Simulation summary

* TiTaSi2 in P-6m2: DFT (PBEsol) (remark: without LO-TO splitting) highest zone-center phonon 416 cm⁻¹
* SSeZn2 in P-4m2, tetragonal: WC volume 20.7 Å³ per atom
* alpha-quartz SiO2 in P3121, -2% biaxial strain in the (0001) plane: PET-OMat-S+D3(BJ) (machine-learned potential) lowest optical phonon at the zone centre (negative if imaginary) 133.4 cm⁻¹
* c-zirconium dioxide, at a pressure of 4 GPa: HSE06@PBE computed band gap 5.38 eV; vs measured: ZrO2 (cubic fluorite, Fm-3m) at ambient pressure: band gap = 5.8 eV (indirect)